{"formula": "cubic TiSrO₃", "case": "point defect Er_Ti", "xc": "DD-RSH-CAM", "nearest-neighbour Er–O distance, charge state +1 [Å]": 2.13, "off-centre displacement of the Er atom at charge +1 [Å]": 0.10, "nearest-neighbour Er–O distance, charge state -1 [Å]": 2.14, "off-centre displacement of the Er atom at charge -1 [Å]": 0.00}